The band of the symmetric C-H stretch of CH3 bonded to N (3 modes per cell) at the reacting site after the step N-H* + Hf(NEtMe)4 → N-Hf(NEtMe)3* + HNEtMe on Si(100)-(2×1), with one NH2 and one H on each dimer, and every NH2 on the same side of the row (1.2 nm² cell) was studied in DFT (PBEsol) (remark: the product may have lower forms), where its mean bond length ⟨r⟩ of the stretching bonds equals 1.113 Å.
The band of the O-H stretch of OH bonded to Si (one mode per cell) at the reacting site before the step O-SiMe3* + ZrCl4 → O-ZrCl3* + SiMe3Cl (earlier: SiMe3(NMe2) binds at O-H and loses NMe2 as HNMe2) on (101) surface of α-cristobalite SiO2 with 4.9 Q³ silanols/nm² (1.6 nm² supercell) was studied in DFT (PBEsol), where its mean bond length ⟨r⟩ of the stretching bonds equals 0.975 Å.
The band of the O-H stretch of weakly hydrogen-bonded OH bonded to three La (one mode per cell) at the reacting site after the step O-H* + O-HfCl3* → (O)2HfCl2* + HCl (earlier: HfCl4 binds at O-H and loses Cl as HCl) on hydroxylated hexagonal La2O3(0001), with 10.0 OH per nm² (1.2 nm² cell) was studied in rev-vdW-DF2 (remark: one of several forms of this termination; the product may have lower forms), where its mean bond length ⟨r⟩ of the stretching bonds equals 0.974 Å.
The band of the O-Zn stretch of Zn bonded to two O (mixed with the In-O stretch of O bonded to Ga, In and Zn; one mode per cell) at the reacting site after the step O-H* + O-ZnEt* → (O)2Zn* + C2H6 (earlier: ZnEt2 binds at O-H and loses Et as C2H6) on amorphous InGaZnO4 with 6.9 OH per nm² (1.2 nm² cell) was studied in r²SCAN+rVV10 (remark: one small patch, and a learned potential made the glass; the product may have lower forms), where its mean bond length ⟨r⟩ of the stretching bonds equals 1.818 Å, its bond-parallel Cartesian force constant k_∥ between the two bonded atoms equals 16.2 eV/Å² and its share of the assigned vibration in the band equals 53 %.
The band of the symmetric N-C stretch of CH3 bonded to N (2 modes per cell) at the reacting site after the step N-H* + HfCp(NMe2)3 → N-Hf(C5H5)(NMe2)2* + HNMe2 on β-Si3N4(0001) with 6.0 NH2/nm² and 6.0 NH/nm² (1.5 nm² supercell) was studied in DFT (PBEsol) (remark: the product may have lower forms), where its mean bond length ⟨r⟩ of the stretching bonds equals 1.448 Å.
Within DFT (PBEsol), the band of the Si-O stretch of O bonded to three Mo and Si (mixed with the symmetric Mo-O stretch of O bonded to three Mo and Si; one mode per cell) at the reacting site after the step SiMe3(NMe2) → SiMe3* + NMe2* on O/Mo(110) (2×1), 0.5 ML in threefold hollow sites (1.1 nm² supercell) (remark: the product may have lower forms) is found to have a mean bond length ⟨r⟩ of the stretching bonds of 1.727 Å.
The band of the O-H stretch of hydrogen-bonded OH bonded to Si (7 modes per cell) at the reacting site before the step O-H* + Hf(NMe2)4 → O-Hf(NMe2)3* + HNMe2 on OH-functionalized 4H-SiC(0001) with one group per top-layer Si atom (1.0 nm² supercell) was studied in r²SCAN+rVV10 (remark: an idealized termination), where its mean bond length ⟨r⟩ of the stretching bonds equals 0.971 Å, its bond-parallel Cartesian force constant k_∥ between the two bonded atoms equals 45.4 eV/Å² and its H···O hydrogen bond distance equals 2.14 Å.
Within r²SCAN+rVV10, the band of the Mo-Cl stretch of Cl bonded to Mo (one mode per cell) at the reacting site after the step MoO2Cl2 → MoOCl2* + O* on pristine Co(0001) (0.8 nm² supercell) (remark: the product may have lower forms) is found to have a mean bond length ⟨r⟩ of the stretching bonds of 2.273 Å and a bond-parallel Cartesian force constant k_∥ between the two bonded atoms of 12.9 eV/Å².
Within r²SCAN+rVV10, the band of the C-H stretch of CH3 bonded to N (the highest in wavenumber of 3 such; 3 modes per cell) at the reacting site after the step O-H* + Hf(NMe2)4 → O-Hf(NMe2)3* + HNMe2 on hydroxylated MgO(111), with 13.1 bridging OH per nm² (0.9 nm² cell) (remark: the product may have lower forms) is found to have a mean bond length ⟨r⟩ of the stretching bonds of 1.093 Å and a bond-parallel Cartesian force constant k_∥ between the two bonded atoms of 29.3 eV/Å².
Within DFT (PBEsol), the band of the O-H stretch of hydrogen-bonded OH bonded to two Hf (one mode per cell) at the reacting site before the step O-H* + HfCl4 → O-HfCl3* + HCl on amorphous HfO2 with 6.7 OH per nm² (1.2 nm² cell) (remark: one small patch, and a learned potential made the glass) is found to have a mean bond length ⟨r⟩ of the stretching bonds of 0.994 Å.
The band of the symmetric N-C stretch of CH3 bonded to N (the lower in wavenumber of 2 such; one mode per cell) at the reacting site after the step SiMe2(NMe2)2 → SiMe2(NMe2)* + NMe2* on bare α-Al2O3(0001) (1.4 nm² cell) was studied in rev-vdW-DF2 (remark: other bonds also changed, which the equation doesn't show; the product may have lower forms), where its mean bond length ⟨r⟩ of the stretching bonds equals 1.496 Å.
Within DFT (PBEsol), the band of the Al-O stretch of O bonded to Al and Mo (the higher in wavenumber of 2 such; one mode per cell) at the reacting site after the step MoO2Cl2 → MoO2Cl* + Cl* on pristine Al(111) (1.1 nm² supercell) (remark: the product may have lower forms) is found to have a mean bond length ⟨r⟩ of the stretching bonds of 1.810 Å.
Within r²SCAN+rVV10, the band of the C-C stretch of CH bonded to two C and Pt (mixed with the bend of CH bonded to two C and Pt; the 3rd highest in wavenumber of 4 such; one mode per cell) at the reacting site after the step Pt(MeCp)Me3 → C9H15Pt* + H* (Pt(MeCp)Me3 dissociates at a C-H bond of the ring's methyl) on Ru(0001), with a quarter layer of O in hcp hollows (2×2) (1.0 nm² supercell) (remark: the product may have lower forms) is found to have a mean bond length ⟨r⟩ of the stretching bonds of 1.453 Å, a bond-parallel Cartesian force constant k_∥ between the two bonded atoms of 22.6 eV/Å² and a share of the assigned vibration in the band of 65 %.
The band of the Si-C stretch of CH3 bonded to Si (one mode per cell) at the reacting site after the step SiMe3(NMe2) → SiMe3* + NMe2* on bare W(110) (1.1 nm² cell) was studied in DFT (PBEsol) (remark: the product may have lower forms), where its mean bond length ⟨r⟩ of the stretching bonds equals 1.903 Å.
The band of the symmetric N-H stretch of NH2 bonded to two Rh (2 modes per cell) at the reacting site after the step N2H4 → NH2* + NH2* (N2H4 dissociates at its N-N bond) on pristine Rh(111) (1.0 nm² supercell) was studied in rev-vdW-DF2 (remark: the product may have lower forms), where its mean bond length ⟨r⟩ of the stretching bonds equals 1.027 Å.
The band of the S-H stretch of weakly hydrogen-bonded SH2 bonded to Zn (the 4th highest in wavenumber of 4 such; one mode per cell) on zinc-blende ZnS(110), with one H2S for each top Zn, a third of them split into SH and H (1.2 nm² cell) was studied in DFT (PBEsol), where its mean bond length ⟨r⟩ of the stretching bonds equals 1.393 Å.
The band of the Ir-C stretch of CH3 bonded to Ir (one mode per cell) at the reacting site after the step SiMe3* → SiMe2* + Me* (earlier: SiMe3(NMe2) dissociates at its bond to NMe2) on pristine Ir(111) (1.0 nm² supercell) was studied in r²SCAN+rVV10 (remark: the product may have lower forms), where its mean bond length ⟨r⟩ of the stretching bonds equals 2.118 Å and its bond-parallel Cartesian force constant k_∥ between the two bonded atoms equals 7.8 eV/Å².
The band of the symmetric P-H stretch of PH2 bonded to Si (one mode per cell) at the reacting site after the step PH3(g) → PH2* + H* (at the two atoms of one dimer (bare Si and bare Si)) on clean (001) surface of Si0.25Ge0.75, 2×1-reconstructed (2.5 nm² supercell) was studied in DFT (PBEsol) (remark: the product may have lower forms), where its mean bond length ⟨r⟩ of the stretching bonds equals 1.439 Å.
The band of the Al-O stretch of OH bonded to Al and Hf (one mode per cell) at the reacting site after the step O-H* + HfCl4 → O-HfCl3* + HCl on AlN(10-10) passivated with one OH group on every outermost Al and one H atom on every outermost N (0.9 nm² supercell) was studied in r²SCAN+rVV10 (remark: the product may have lower forms), where its mean bond length ⟨r⟩ of the stretching bonds equals 1.774 Å and its bond-parallel Cartesian force constant k_∥ between the two bonded atoms equals 14.5 eV/Å².
Within r²SCAN+rVV10, the band of the C-H stretch of CH3 bonded to N (the higher in wavenumber of 2 such; one mode per cell) at the reacting site after the step Hf(NEtMe)4 → Hf(NEtMe)3* + NEtMe* on clean p(2×2)-reconstructed Ge(100) surface with asymmetric dimers (1.3 nm² supercell) (remark: the product may have lower forms) is found to have a mean bond length ⟨r⟩ of the stretching bonds of 1.102 Å and a bond-parallel Cartesian force constant k_∥ between the two bonded atoms of 27.1 eV/Å².
The band of the Ga-Cl stretch of Cl bonded to Ga (one mode per cell) at the reacting site after the step MoO2Cl2 → MoO2Cl* + Cl* on bare (110) surface of GaAs (1.4 nm² supercell) was studied in rev-vdW-DF2 (remark: the product may have lower forms), where its mean bond length ⟨r⟩ of the stretching bonds equals 2.208 Å.
Within r²SCAN+rVV10, the band of the antisymmetric C-H stretch of CH3 bonded to Zn (2 modes per cell) at the reacting site after the step Zn(CH3)2(g) + H* → ZnCH3* + CH4(g) (at a surface P atom; with one H on each dimer) on H-covered In0.5Ga0.5P(001)-2×2 (1.3 nm² cell) (remark: the product may have lower forms) is found to have a mean bond length ⟨r⟩ of the stretching bonds of 1.092 Å and a bond-parallel Cartesian force constant k_∥ between the two bonded atoms of 30.5 eV/Å².
Within rev-vdW-DF2, the band of the symmetric Si-C stretch of CH3 bonded to Si (one mode per cell) at the reacting site after the step SiMe3(NMe2) → SiMe3* + NMe2* on pristine Cu(100) (1.0 nm² supercell) (remark: the product may have lower forms) is found to have a mean bond length ⟨r⟩ of the stretching bonds of 1.907 Å.
Within rev-vdW-DF2, the band of the Ti-O stretch of O bonded to Mo and Ti (the lower in wavenumber of 2 such; one mode per cell) at the reacting site after the step MoO2Cl2 → MoO2Cl* + Cl* on bare (100) surface of TiN (1.2 nm² supercell) (remark: the product may have lower forms) is found to have a mean bond length ⟨r⟩ of the stretching bonds of 2.022 Å.